DFT results

| Formula | Space group | System | Functional | Remark | Result |
|---|---|---|---|---|---|
| β-Si3N4(0001) with 6.0 F and 6.0 NH per nm² | - | etch step (*N)2(*NH)SiF + H2O(g) → (*N)2SiF(OH)···*NH2 (H2O adding across the Si-N back bond (to *NH)), 1.50 nm² cell | r2SCAN+rVV10 | this method missed its lab check on barriers | activation energy E_a with respect to the adsorbed reactant state 1.62 eV; TS energy relative to isolated reactants 1.17 eV; E_a,rev 0.63 eV |
| BN* → B* + N* on Si-terminated NbSi2(10-12) | - | - | r2SCAN+rVV10//rev-vdW-DF2 | the same calculation in rev-vdW-DF2 missed its lab check; the surface itself rearranges | activation energy from the adsorbed reactant 1.03 eV |
| non-crystalline InGaZnO4 carrying 6.9 OH per nm² of surface | - | F atom (in F6Mo; bonded to Mo, and to Zn of the surface) of reacted MoF6 (turned into F6MoO (with O from the slab, on In and Zn)), 0.86 nm⁻² coverage | PBEsol ΔSCF on r2SCAN+rVV10 geometries | its lab check passed, but had no case like this; one small patch, and a learned potential made the glass; the surface is metastable, as it has a lower form; other products may be lower | F 1s core-level binding energy (CLBE, from the surface's pre-adsorption vacuum level, aligned to one measured peak) 689.78 eV |
| Si2Cl6 on the 2×1 reconstructed Si(100) surface terminated by one Cl per dimer atom | - | intact molecule, surface coverage 0.85 nm^-2 | r2SCAN+rVV10 | - | shortest non-bonded adsorbate Cl to surface Cl distance 3.62 Å; maximum change in Si–Si bond length upon adsorption 0.032 Å; largest change in silicon-chlorine bond length on adsorption 0.004 Å |
| GaN (gallium(III) nitride) | P63mc | hexagonal wurtzite, uniaxial [0001] tension superimposed on a constant hydrostatic tensile preload of 2 GPa, other stresses relaxed, stress and strain zeroed after preloading | RPBE | - | true stress σ at a tensile strain of 1% 3.01 GPa; true stress σ at a tensile strain of 2.5% 7.41 GPa; true stress σ at a tensile strain of 5% 14.0 GPa; true stress σ at a tensile strain of 7.5% 19.5 GPa; true stress σ at a tensile strain of 10% 23.1 GPa; true stress σ at a tensile strain of 11.6% 23.7 GPa |
| bond-switching model of amorphous SiO2 at normal density | - | one CH4 molecule | transition-state theory on r2SCAN on r2SCAN+rVV10 geometries | not checked against measurements; the glass is a bond-switching model; uncertain by an order of magnitude or more; a real film may be far more permeable | median log10 gas permeability over 5 cells (mol·m⁻¹·s⁻¹·Pa⁻¹, dilute limit, 25 °C) -45.0; median log10 gas permeability over 5 cells (mol·m⁻¹·s⁻¹·Pa⁻¹, dilute limit, 200 °C) -34.0; median log10 gas permeability over 5 cells (mol·m⁻¹·s⁻¹·Pa⁻¹, dilute limit, 400 °C) -28.4; median log10 gas permeability over 5 cells (mol·m⁻¹·s⁻¹·Pa⁻¹, dilute limit, 900 °C) -22.7 |
| Ir (iridium) | Fm-3m | (100) equi-biaxial tensile straining with free Poisson relaxation perpendicular to the plane | DFT-PBEsol | past the first instability in r2SCAN | mean in-plane Cauchy stress at a biaxial strain of 14% -41.7 GPa |
| gaseous TiBr2 | - | name: titanium dibromide | CCSD(T)//ωB97X-D3(BJ) | not checked against measurements; a ground state's spin is unsure | adiabatic electron affinity (AEA) 1.31 eV; VDE of the anion 1.53 eV |
| clean Ru(0001) surface | - | reaction [C5H14NSi]* + HfI4 → I* + [C5H14NSi]HfI3* at a full inhibitor layer of (dimethylamino)trimethylsilane (bound by SiMe3(NMe2) → SiC5H14N* + ½ H2; 1.9 per nm²), 1.57 nm² supercell, gas pressure 10 Pa | transition-state theory on r2SCAN+rVV10 | not checked against measurements; an unconfirmed saddle; the product can fall back, so it assumes a further step that takes 1 s; with estimated vibrations | common logarithm of the net per-site reaction rate in s⁻¹ at 150 °C, competition from other reactions ignored -4.7; common logarithm of the net per-site reaction rate in s⁻¹ at 250 °C, competition from other reactions ignored -6.5; common logarithm of the net per-site reaction rate in s⁻¹ at 350 °C, competition from other reactions ignored -7.7 |
| AlN(0001) with 75% of the surface Al atoms bearing NH2 and 25% bearing NH3 | - | reaction Ru(tmm)(CO)3 → Ru(tmm)(CO)2* + CO (Ru(tmm)(CO)3 = tricarbonyl(trimethylenemethane)ruthenium), 1.00 nm² supercell, gas pressure 10 Pa | transition-state theory on HSE06-D3(BJ)//r2SCAN+rVV10 | r2SCAN+rVV10 missed its lab check on sticking probabilities; the polar slab has an unscreened field; the saddle may be that of another motion | common logarithm of the net per-site reaction rate in s⁻¹ at 150 °C, competition from other reactions ignored -16.8; common logarithm of the net per-site reaction rate in s⁻¹ at 250 °C, competition from other reactions ignored -13.6; common logarithm of the net per-site reaction rate in s⁻¹ at 350 °C, competition from other reactions ignored -11.3; common logarithm of the net per-site reaction rate in s⁻¹ at 450 °C, competition from other reactions ignored -9.7 |
| free-standing (001) slab of tetragonal (P42/nmc) HfO2 with 5 cation layers | - | 3.6 x 3.6 x 5.2 Å reference cell for hkl, uncovered surfaces | r2SCAN+rVV10 | this method missed its lab check; it may have no barrier to the lower form; only metastable | interlayer relaxation between cation layers 1 and 2 relative to the bulk (numbered from the surface, averaged over both faces) 1.8 %; interlayer relaxation between cation layers 2 and 3 relative to the bulk (numbered from the surface, averaged over both faces) 1.1 % |
| the gas-phase ion-pair formation e⁻ + Ge(NHMe)(NEtMe) → Ge(NEtMe)⁻ + NHMe⁺ (rearranged) + e⁻ | - | - | r2SCAN-D4//ωB97X-D3(BJ) | not checked against measurements; a ground state's spin is unsure | thermochemical onset at 0 K 8.82 eV |